Calculated properties

With DFT (r2SCAN), we obtain for Rb2GeBr2I2 [I4/mmm] a cell length a of 5.493 Å, a c-axis lattice parameter of 18.37 Å, a D_calc of 3.938 g/cm^3 and a ⟨dNN⟩ of 3.091 Å. Calculations on Au3PSe4 [Pmn21] with AM05 yield a ΔEf of 0.15 eV/atom. Calculations on ZnHgCdTe3 [P3m1, #156] with DFT (LDA) yield a bulk modulus B of 56 GPa. Calculations on Sn2AgPd2Au [P3m1, #156] with DFT-PBEsol yield a V/N of 17.6 Å3/atom. With hybrid DFT (HSE06), we obtain for CaNi2Al [P4/mmm] a calculated bandgap of 0.00 eV. With DFT-PBEsol, we obtain for PtFe2 [Fd-3m, #227] (tetrahedral magnetic structure) (remark: doubtful) a near-Fermi-level density of states (DOS, window half-width ≈ 0.2 eV) of 1.158 states/eV per atom and an energy difference E − E(ferromagnetic start) of 194.4 meV per Fe atom. Calculations on MnCrMo2 [Fm-3m, #225] with MACE-MPA-0 (machine-learned potential) yield a modulus of rigidity (Hill average) of 111.2 GPa, a VRH Young's modulus of 292.2 GPa, a single-crystal elastic constant C11 of 410.0 GPa, a single-crystal elastic constant C12 of 188.1 GPa, a single-crystal elastic constant C44 of 111.3 GPa and an isotropic Poisson ratio (VRH) of 0.314. Calculations on NiSc5Mg4 [P4/mmm, #123] (+2% axial strain along [001] at fixed cross-section) with DFT (LDA) yield a near-Fermi-level density of states (DOS, window half-width ≈ 0.2 eV) of 1.041 states/eV per atom, an elastic strain energy of 1.791 meV/atom and a uniaxial normal stress (compression negative) of 1.357 GPa. Calculations on ZrCu2Te3 [P21/m, #11] with HSE06+D3(BJ) yield a V/N of 23.7 Å3/atom. With hybrid DFT (HSE06), we obtain for Al2ScBN4 [P2/m, #10] (at the lattice parameters of GaAl2BN4) a calculated bandgap of 2.72 eV. With HSE06+D3(BJ), we obtain for W3SnS3Se5 [P3m1, #156] (remark: doubtful: it includes the strain energy of another functional's geometry) a ΔEf of -0.52 eV/atom. With DFT (LDA), we obtain for GaCrSe3 [P21/m, #11] (AFM, alternating (010) planes) a maximum site-projected spin moment of 3.108 μ_B.